1. H at an interstitial site in amorphous In-Zn oxide (In:Zn = 1:3 at. ratio), mean value over the sites: HSE06 (relaxed in HSE06) (remark: a learned potential made the glass; not checked against measurements; in r2SCAN it would probably ionise first at some sites; a larger cell would probably lower r2SCAN's barrier at some sites) lowest barrier for a single H hop between metal atoms, charge state -1 0.69 eV
2. the product complex of the gas-phase ligand exchange Ir(EtCp)(cod) + Al(CH3)3 → Ir(CH3)(cod) + Al(EtCp)(CH3)2, singlet; cod: 1,5-cyclooctadiene: ωB97M-V//ωB97X-D3(BJ) (remark: not checked against measurements) relative enthalpy ΔH at 298 K (isolated reactants taken as zero) 22.0 kJ mol⁻¹